* Nb₂O₁₀TaV (Pm), (001) in-plane biaxial strain of -1.5%: DFT-PBEsol lattice parameter a 3.866 Å, unit cell dimension b 3.716 Å, lattice parameter c 12.81 Å, ρ_calc 5.213 g/cc, average nearest-neighbor distance 1.831 Å, minimum first-shell coordination distance d_min of V 1.608 Å
* rhombohedral KNbO3 (R3m): DFT-PBEsol lattice parameter a 5.657 Å, lattice parameter c 6.946 Å, ρ_calc 4.659 g/cc, average nearest-neighbor distance 2.072 Å; vs expt.: KNbO3 (Amm2): density = 4.59 g/cm³ (298 K)
* SrSnHfZrO6 (R3m), -1% biaxial strain in the (0001) plane: DFT-PBE lattice parameter a 5.832 Å, lattice parameter c 14.77 Å, ρ_calc 6.553 g/cc, average nearest-neighbor distance 2.122 Å, minimum first-shell coordination distance d_min of Hf 1.998 Å, longest Hf bond length in the first coordination shell 2.190 Å
* CrMnPGe (Cm), -3% uniaxial strain along [100]: DFT-PBEsol (remark: doubtful) lattice parameter a 4.912 Å, unit cell dimension b 2.947 Å, lattice parameter c 6.764 Å, ρ_calc 7.142 g/cc, average nearest-neighbor distance 2.312 Å, minimum first-shell coordination distance d_min of Mn 2.253 Å
* Br₂Cl₂Nb (Cm), pressure: 3 GPa: PBE+D3(BJ) lattice parameter a 11.44 Å, unit cell dimension b 6.842 Å, lattice parameter c 8.143 Å, ρ_calc 4.561 g/cc, average nearest-neighbor distance 2.425 Å, minimum first-shell coordination distance d_min of Br 2.451 Å
* epsilon-FeSi-type nickel monosilicide: DFT-PBE lattice parameter a 4.518 Å, ρ_calc 6.250 g/cc, average nearest-neighbor distance 2.365 Å, minimum first-shell coordination distance d_min of Si 2.365 Å, longest Si bond length in the first coordination shell 2.450 Å; vs expt.: NiSi (orthorhombic, Pnma): density = 5.92 g/cm³ (theoretical density)
* Pb4SnS4Se (R3m): DFT-PBE lattice parameter a 4.255 Å, lattice parameter c 52.13 Å, ρ_calc 7.038 g/cc, average nearest-neighbor distance 2.992 Å, minimum first-shell coordination distance d_min of Se 3.077 Å, longest Se bond length in the first coordination shell 3.087 Å
* BO₄V (I4̄): DFT-r2SCAN (remark: doubtful) lattice parameter a 4.837 Å
* ordered Zr₀.₇₅Ti₀.₂₅S₂ (Amm2), pressure: 3 GPa: DFT-PBE lattice parameter a 4.288 Å, unit cell dimension b 8.726 Å, lattice parameter c 12.51 Å, ρ_calc 4.102 g/cc, average nearest-neighbor distance 2.500 Å, minimum first-shell coordination distance d_min of Ti 2.428 Å
* ordered Cd₀.₆Hg₀.₂Mg₀.₁Zn₀.₁Te (Pm), (001) in-plane biaxial strain of -2%: DFT-PBE lattice parameter a 7.891 Å, unit cell dimension b 4.560 Å, lattice parameter c 19.41 Å, ρ_calc 5.858 g/cc, average nearest-neighbor distance 2.803 Å, minimum first-shell coordination distance d_min of Te 2.689 Å
* BaSrTi2O6 (Amm2), -1.2% biaxial strain in the (001) plane: DFT-PBEsol lattice parameter a 7.744 Å, unit cell dimension b 5.512 Å, lattice parameter c 5.634 Å, ρ_calc 5.755 g/cc, average nearest-neighbor distance 2.057 Å, minimum first-shell coordination distance d_min of O 1.878 Å
* ordered HfSn₀.₂₅Ge₀.₂₅Si₀.₅O₄ (P4̄m2), -0.8% [001] uniaxial strain: DFT-PBEsol lattice parameter a 6.660 Å, lattice parameter c 6.190 Å, ρ_calc 7.362 g/cc, average nearest-neighbor distance 1.794 Å, minimum first-shell coordination distance d_min of O 1.641 Å, longest O bond length in the first coordination shell 2.366 Å
* ordered W₀.₂₅Mo₀.₇₅S₀.₇₅Te₁.₂₅ (Pm), (001) in-plane biaxial strain of -1.6%: rev-vdW-DF2 lattice parameter a 5.736 Å, unit cell dimension b 3.339 Å, lattice parameter c 14.07 Å, ρ_calc 7.436 g/cc, average nearest-neighbor distance 2.533 Å, minimum first-shell coordination distance d_min of Mo 2.405 Å
* La2Ni4Zn3Ge3 (P6/mmm): DFT-PBEsol lattice parameter a 5.281 Å, lattice parameter c 7.960 Å, ρ_calc 8.003 g/cc, average nearest-neighbor distance 2.593 Å, minimum first-shell coordination distance d_min of Zn 2.520 Å, longest Zn bond length in the first coordination shell 2.641 Å
* Br₆PbZr, ultrathin sheet: DFT-r2SCAN lattice parameter a 7.302 Å, average nearest-neighbor distance 2.691 Å, z_max − z_min of the atomic positions 3.099 Å, minimum first-shell coordination distance d_min of Pb 3.017 Å, longest Pb bond length in the first coordination shell 3.017 Å
* CSiTaZr (R3m): DFT-PBE lattice parameter a 3.226 Å, lattice parameter c 20.13 Å, ρ_calc 8.575 g/cc, average nearest-neighbor distance 2.356 Å, minimum first-shell coordination distance d_min of C 2.196 Å, longest C bond length in the first coordination shell 2.293 Å